zinc-blende GaP, P monovacancy neighboring Ga-site Mg, charge +1, spin 1/2, about C3v symmetry, nucleus: Ga with 3 P at 2.32 Å, with the most spin, mean of 3 alike
functional: DFT-HSE06
remark: this charge is never the stable one
Voronoi atomic spin population ρ: 0.181 electrons
Ns↑ − Ns↓ in the atom's PAW sphere: 0.005 electrons
local p-channel spin population (PAW-sphere projection): 0.074 electrons
d-projected spin magnetization within the atom's PAW sphere: 0.003 electrons

4H-SiC (P63mc), Mg on Si's site next to S on C's site, 4H polytype, charge +1, spin 1/2, on the quasi-cubic site of C and the quasi-cubic site of Si, about C1 symmetry, nucleus: Si with 4 C at 1.85 to 1.90 Å, 1.85 Å from the atom with the most spin
functional: DD-PBE0 on HSE06 geometries
Voronoi atomic spin population ρ: 0.002 electrons

monoclinic HfO2 (P21/c), Hf-site Si neighboring Hf-site Sc, charge 0, spin 1/2, about C1 symmetry, nucleus: Sc with 6 O at 2.05 to 2.27 Å, part of the defect, 3.04 Å from the atom with the most spin
functional: r²SCAN on HSE06 geometries
remark: a lower, rearranged state exists
Voronoi atomic spin population ρ: 0.002 electrons

HfO4Zr (Pc), O monovacancy neighboring Hf-site Si, polar orthorhombic phase, Hf and Zr in alternate (001) planes, charge +1, spin 1/2, on the O site with 2 Hf and 2 Zr at a mean 2.19 Å, about C1 symmetry, nucleus: Zr with 6 O at 2.06 to 2.27 Å, 3.4 Å from the atom with the most spin
functional: r²SCAN on HSE06 geometries
remark: this charge is never the stable one
Voronoi atomic spin population ρ: 0.164 electrons